## NpOSe (P4/nmm), S_{Se}, site fraction 1/8
HSE06 results
remark: doubtful
density of states within about 0.4 eV of the Fermi energy: 0.233 states/eV per atom
spin polarization near the Fermi level: 85.28 %

## HfPtS4 (P-3m1), V_{S}^× (next to 3 Hf), simulation box of 24 atoms
r2SCAN+D3(BJ) results
remark: doubtful: the moment doesn't fit the electron count, so bands are partly filled on this k-mesh
total magnetic moment per cell: 1.778 μB
maximum site-projected spin moment: 0.255 μB

## Ag8Cu (P-3m1), V_{Cu}^×, 36-atom supercell, Ag-rich conditions
PBEsol results
defect formation energy: 1.10 eV

## IrPtTi(10-10) slab (P63/mmc), 11.3 Å thick film
r2SCAN results
density of states within about 0.2 eV of the Fermi energy: 0.558 states/eV per atom

## IrO6RuSr (P312)
optB86b-vdW results
maximum site-projected spin moment: 0.835 μB

## AsBa2(110) slab (Fm-3m), 10.9 Å thick film
HSE06 results
calculated energy band gap: 0.00 eV

## Mg3RuZn8 (P3m1), Sn_{Mg} (next to 1 Mg, 3 Ru and 12 Zn), site fraction 1/9
r2SCAN+SOC results
density of states within about 0.4 eV of the Fermi energy: 0.246 states/eV per atom

## Cs2GeSeTe(010) slab (P21/m), 4.4 Å thick film
HSE06 results
electron affinity χ: 1.53 eV